Simulation summary

## MgSn4Te5 (space group C2/m), Pb substituting for Sn (site 2 of 2), 1 in 12
PET-OMat-S (machine-learned potential) results
substitution energy: -0.22 eV

## rock-salt TaC (space group Fm-3m), (001) surface, 6.7 Å film
r²SCAN+rVV10 results
density of states N(E) averaged over approximately E_F ± 0.2 eV: 0.307 states/eV per atom

## Ba5CaMg4 (space group P4/mmm), (101) surface, 4.2 Å film
N12 results
vacuum work function: 2.41 eV

## Au1 Nb4(100) surface (space group No. 12), 20.2 Å thick film
DFT (r2SCAN) results
density of states N(E) averaged over approximately E_F ± 0.2 eV: 1.019 states/eV per atom

## Al1 C2 Hf1(110) surface (space group No. 123), 6.8 Å thick film
hybrid DFT (HSE06) results
computed band gap: 0.00 eV

## As1 Ru1 Se1 (space group No. 4)
DFT (r2SCAN) results
E_form: -0.52 eV per atom

## Ag3 Au1 Y2 (space group No. 99)
AM05 results
density of states N(E) averaged over approximately E_F ± 0.4 eV: 0.379 states/eV per atom

## Al1 Ti2(10-10) surface (space group No. 194), 15.6 Å thick film
MEAM (force field) results
surface energy: 1.78 J/m^2

## Mo2 Nb3 W1(010) surface (space group No. 8), 9.6 Å thick film
HISS results
remark: doubtful: it includes the strain energy of another functional's geometry
surface energy: 3.55 J/m^2

## Ag2 Se3 Sn1 (space group No. 43), neutral Se monovacancy (V_Se) (site 1 of 3), vs. pure elements, 24 atoms/cell
vdW-DF3-opt2 results
remark: doubtful: it includes the strain energy of another functional's geometry
E_f: 1.42 eV

## N1 Nb1(110) surface (space group No. 109), 6.1 Å thick film
DFT-LDA results
remark: doubtful: it includes the strain energy of another functional's geometry
surface energy: 3.39 J/m^2

## Al1 V1 W1 (space group No. 156)
hybrid DFT (HSE06) results
density of states N(E) averaged over approximately E_F ± 0.2 eV: 0.190 states/eV per atom
avg. Fermi velocity v_F: 6.674 10⁵ m/s

## H6 Ni1 Sr1 (space group No. 166), neutral H self-interstitial (H_i), 32-atom supercell
DFT (r2SCAN) results
largest atomic shift in the host crystal: 0.461 Å

## In1 Na1 Sb1 (space group No. 1), Sn incorporated on the Sb sublattice (Sn_Sb) (8-fold site), 1 of 12 replaced
r²SCAN+SOC results
remark: doubtful: it includes the strain energy of another functional's geometry
substitution energy: 0.77 eV

## LaTlI, neutral I-on-Tl antisite in a sheet, 24-atom cell
BEEF-vdW results
remark: doubtful
vacuum work function: 4.28 eV

## As2 Ba3 S8 (space group No. 164)
DFT (r2SCAN) results
electron effective mass m*: 0.41 mₑ